DFT results

Q: What does r²SCAN+rVV10 give for the reaction HfH* + F* + H2(g) → HfH2* + HF(g) at a top Hf atom (originally bonded to 5 F and 1 O) on amorphous-phase HfO2, θ(F) = 6.7 nm⁻² (surface unit cell of 1.19 nm²) (remark: not checked against measurements; one patch of a glass that a learned potential made; the surface is metastable, as it has a lower form)?
A: The ΔE_rxn for the ligand-uptake step is 2.11 eV.

Q: What does rev-vdW-DF2//r²SCAN+rVV10 give for the reaction Ga* + DME(g) → Ga(DME)* (DME = 1,2-dimethoxyethane) at a top Ga atom (originally bonded to 3 F and 2 O) on fluorine-passivated β-Ga2O3(010) with 11.6 fluorine atoms per nm² (surface unit cell of 1.37 nm²) (remark: not checked against measurements; the surface is metastable, as it has a lower form)?
A: The ΔE_rxn for the ligand-uptake step is -1.73 eV.

Task: estimate the rev-vdW-DF2//r²SCAN+rVV10 result for the reaction In* + F* + H2(g) → InH* + HF(g) at a top In atom (originally bonded to 6 F) on InF3(01-12) facet (surface unit cell of 1.17 nm²) (remark: not checked against measurements; a state may be metastable).
Answer: ΔE_rxn for the ligand-uptake step 1.12 eV

Task: estimate the RPBE//r²SCAN+rVV10 result for the reaction Zr* + F* + HCOOH(g) → Zr(HCOO)* + HF(g) at a top Zr atom (originally bonded to 6 F) on β-ZrF4(100) (1.54 nm² cell) (remark: not checked against measurements).
Answer: ΔE_rxn for the ligand-uptake step 0.30 eV